Simulation summary

formula & space group & functional & result \\
\hline
orthorhombic SbO2(OH) & Fdd2 & r2SCAN & average Bader volume per Sb atom 8.9 Å^3; average Bader volume per O atom 15.8 Å^3; average Bader volume per H atom 2.9 Å^3 \\
AgGa2Al3 & C2/m & r2SCAN & average Bader volume per Ag atom 20.3 Å^3; average Bader volume per Ga atom 19.4 Å^3; average Bader volume per Al atom 13.3 Å^3 \\
rhombohedral Zn7Ga12Al & R-3 & r2SCAN & average Bader volume per Zn atom 16.5 Å^3; average Bader volume per Ga atom 18.7 Å^3; average Bader volume per Al atom 10.6 Å^3 \\
triclinic C9H14BrCl3 & P-1 & r2SCAN+rVV10 & average Bader volume per C atom 7.7 Å^3; average Bader volume per H atom 6.2 Å^3; average Bader volume per Br atom 36.2 Å^3; average Bader volume per Cl atom 27.7 Å^3 \\
hexagonal CoRh3 & P6_3/mmc & r2SCAN & average Bader volume per Co atom 10.1 Å^3; average Bader volume per Rh atom 14.3 Å^3 \\
tetragonal CaLaY2 & P4mm & r2SCAN & average Bader volume per Ca atom 22.8 Å^3; average Bader volume per La atom 46.9 Å^3; average Bader volume per Y atom 38.0 Å^3 \\
orthorhombic HfFe4Si2 & Pnnm & r2SCAN & average Bader volume per Hf atom 13.5 Å^3; average Bader volume per Fe atom 11.9 Å^3; average Bader volume per Si atom 14.9 Å^3 \\
monoclinic CH6Cl6N3Sb & P2_1/c & r2SCAN+rVV10 & average Bader volume per Sb atom 12.2 Å^3; average Bader volume per C atom 4.0 Å^3; average Bader volume per N atom 16.4 Å^3; average Bader volume per H atom 3.1 Å^3; average Bader volume per Cl atom 31.2 Å^3 \\
orthorhombic VRu2Ir & Amm2 & r2SCAN & average Bader volume per V atom 8.8 Å^3; average Bader volume per Ru atom 14.5 Å^3; average Bader volume per Ir atom 16.5 Å^3 \\
orthorhombic Ca2AgGaF8 & Cmmm & r2SCAN & average Bader volume per Ag atom 20.9 Å^3; average Bader volume per Ca atom 12.2 Å^3; average Bader volume per Ga atom 6.5 Å^3; average Bader volume per F atom 15.5 Å^3 \\
cubic Hf2CoRh & Fm-3m & r2SCAN & average Bader volume per Hf atom 13.7 Å^3; average Bader volume per Co atom 16.8 Å^3; average Bader volume per Rh atom 22.5 Å^3 \\
monoclinic Tl2HgAuCl6 & C2/m & r2SCAN+rVV10 & average Bader volume per Tl atom 31.4 Å^3; average Bader volume per Hg atom 22.7 Å^3; average Bader volume per Au atom 20.4 Å^3; average Bader volume per Cl atom 28.7 Å^3 \\
orthorhombic SrLaPt10 & Pmmm & r2SCAN & average Bader volume per Sr atom 17.0 Å^3; average Bader volume per La atom 19.9 Å^3; average Bader volume per Pt atom 18.7 Å^3 \\
TiTaGe2As2 & P4mm & r2SCAN & average Bader volume per Ti atom 10.2 Å^3; average Bader volume per Ta atom 14.2 Å^3; average Bader volume per Ge atom 17.1 Å^3; average Bader volume per As atom 20.8 Å^3 \\
cubic Y3Ru3InGa8 & Pm-3m & r2SCAN & average Bader volume per Y atom 14.8 Å^3; average Bader volume per Ru atom 20.3 Å^3; average Bader volume per In atom 26.4 Å^3; average Bader volume per Ga atom 16.6 Å^3 \\
tetragonal Mg2Pd8Zn & P4/mmm & r2SCAN & average Bader volume per Mg atom 5.4 Å^3; average Bader volume per Pd atom 18.6 Å^3; average Bader volume per Zn atom 11.1 Å^3 \\